Calculated properties

## ordered Hf$_{0.5}$Zr$_{0.5}$O$_{2}$ (space group Pc), titanium–fluorine complex (Ti$_{\mathrm{Hf}}$–F$_{\mathrm{O}}$), polar orthorhombic phase, Hf and Zr in alternate (001) planes, charge -1, spin 1, on the O site with 2 Hf and 1 Zr at a mean 2.11 Å, about C1 symmetry, nucleus: Hf with 7 O at 2.06 to 2.29 Å, 3.5 Å from the atom with the most spin
HSE06 results
remark: hardly checked against measurements for such a metal; the isotropic part lacks core polarization
¹⁷⁷Hf principal hyperfine coupling constant (smallest in magnitude): 2.69 MHz
intermediate-magnitude principal value of the ¹⁷⁷Hf hyperfine tensor: 2.86 MHz
principal component of A(¹⁷⁷Hf) with the largest absolute value: 3.18 MHz

## monoclinic hafnium oxide, tantalum–carbon complex (Ta$_{\mathrm{Hf}}$–C$_{\mathrm{O}}$), charge 0, spin 1/2, on the O site with 4 Hf at a mean 2.20 Å, about C1 symmetry, nucleus: Hf with 6 O at 2.03 to 2.25 Å and 1 C at 2.34 Å, 2.34 Å from the atom with the most spin
HSE06 results
remark: hardly checked against measurements for such a metal; this charge is never the stable one; the isotropic part lacks core polarization
¹⁷⁷Hf principal hyperfine coupling constant (smallest in magnitude): 72.9 MHz
intermediate-magnitude principal value of the ¹⁷⁷Hf hyperfine tensor: 74.8 MHz
principal component of A(¹⁷⁷Hf) with the largest absolute value: 114 MHz